DFT results

Formula	Symmetry	System	Functional	Quadrupole coupling eQVzz/h of ²⁷Al [MHz]	Net spin on the atom (in its Voronoi cell) [electrons]
wurtzite AlN	#186	complex formed by Al-site Y and a missing N atom, charge +2, spin 1/2, about Cs symmetry, nucleus: Al with 3 N at 1.82 to 1.85 Å, with the most spin, mean of 2 alike	r2SCAN on HSE06 geometries	21.4	0.228
α-Al₂O₃	#167	Ni interstitial defect, charge +3, spin 1/2, about Ci symmetry, nucleus: Al with 6 O at 1.80 to 2.12 Å, 2.85 Å from the atom with the most spin, mean of 2 alike	r2SCAN on HSE06 geometries	2.92	-0.001